Crystal	Symmetry	Functional	Result
Ca$_2$ZnGe	P2$_1$/m	DFT-r2SCAN	elastic constant (C11) 84.1 GPa; elastic constant (C12) 27.7 GPa; elastic constant (C13) 20.2 GPa; elastic constant (C22) 92.4 GPa; elastic constant (C23) 31.5 GPa; elastic constant (C33) 65.2 GPa
YPtGa	Pnma	DFT-r2SCAN	elastic constant (C11) 152 GPa; elastic constant (C12) 84.0 GPa; elastic constant (C13) 91.8 GPa; elastic constant (C22) 207 GPa; elastic constant (C23) 111 GPa; elastic constant (C33) 185 GPa
SrIr$_4$Sn$_6$	I-42m	DFT-r2SCAN	elastic constant (C11) 232 GPa; elastic constant (C12) 62.9 GPa; elastic constant (C13) 77.6 GPa; elastic constant (C33) 255 GPa; elastic constant (C44) 70.4 GPa; elastic constant (C66) 25.3 GPa
Ti2N2S	P-3m1	DFT-r2SCAN	elastic constant (C11) 297 GPa; elastic constant (C12) 143 GPa; elastic constant (C13) 113 GPa; elastic constant (C33) 299 GPa; elastic constant (C44) 106 GPa; elastic constant (C14) 30.8 GPa
HfAu$_4$Zn	C2/m	DFT-r2SCAN	elastic constant (C11) 231 GPa; elastic constant (C12) 138 GPa; elastic constant (C13) 120 GPa; elastic constant (C22) 165 GPa; elastic constant (C23) 129 GPa; elastic constant (C33) 175 GPa
InGa$_2$Al	Pmmm	DFT-r2SCAN	elastic constant (C11) 91.6 GPa; elastic constant (C12) 37.6 GPa; elastic constant (C13) 34.9 GPa; elastic constant (C22) 71.1 GPa; elastic constant (C23) 62.1 GPa; elastic constant (C33) 79.2 GPa
Sr$_2$CoRuO$_6$	C2/m	r2SCAN+U	elastic constant (C46) -14.1 GPa
MnCu$_3$Zn$_{12}$	P4/mmm	DFT-r2SCAN	elastic constant (C11) 147 GPa; elastic constant (C12) 80.8 GPa; elastic constant (C13) 101 GPa; elastic constant (C33) 130 GPa; elastic constant (C44) 68.8 GPa; elastic constant (C66) 63.7 GPa
Sc2Mn2Ge2C	C2/m	DFT-r2SCAN	elastic constant (C11) 180 GPa; elastic constant (C12) 63.1 GPa; elastic constant (C13) 47.4 GPa; elastic constant (C22) 165 GPa; elastic constant (C23) 93.3 GPa; elastic constant (C33) 179 GPa
Sr$_2$NiSi$_2$	C2/m	DFT-r2SCAN	elastic constant (C11) 53.9 GPa; elastic constant (C12) 29.4 GPa; elastic constant (C13) 36.6 GPa; elastic constant (C22) 90.3 GPa; elastic constant (C23) 34.9 GPa; elastic constant (C33) 102 GPa
Sc$_3$RuRh$_2$Ga$_3$	P-62m	DFT-r2SCAN	elastic constant (C11) 191 GPa; elastic constant (C12) 132 GPa; elastic constant (C13) 118 GPa; elastic constant (C33) 121 GPa; elastic constant (C44) 52.2 GPa
RbTiI3	P1	r2SCAN+U+rVV10	elastic constant (C44) 6.3 GPa; elastic constant (C55) 3.3 GPa; elastic constant (C66) 3.3 GPa; elastic constant (C14) 0.0 GPa; elastic constant (C15) -0.2 GPa; elastic constant (C16) 0.2 GPa
Ca$_2$CuIrO$_6$	P-1	DFT-r2SCAN	elastic constant (C44) 49.2 GPa; elastic constant (C55) 52.6 GPa; elastic constant (C66) 78.5 GPa; elastic constant (C14) -14.9 GPa; elastic constant (C15) 18.3 GPa; elastic constant (C16) -10.7 GPa
BaAu$_3$Ga$_2$	Cmcm	DFT-r2SCAN	elastic constant (C44) 29.8 GPa; elastic constant (C55) 17.3 GPa; elastic constant (C66) 29.2 GPa
Rb$_4$TlBr$_5$	I4/m	r2SCAN+rVV10	elastic constant (C11) 37.1 GPa; elastic constant (C12) 9.8 GPa; elastic constant (C13) 3.9 GPa; elastic constant (C33) 42.7 GPa; elastic constant (C44) 3.2 GPa; elastic constant (C66) 9.1 GPa
Sr$_3$Zn$_4$Si$_2$	C2/m	DFT-r2SCAN	elastic constant (C44) 39.7 GPa; elastic constant (C55) 20.0 GPa; elastic constant (C66) 39.7 GPa; elastic constant (C15) -16.8 GPa; elastic constant (C25) 6.2 GPa; elastic constant (C35) -10.1 GPa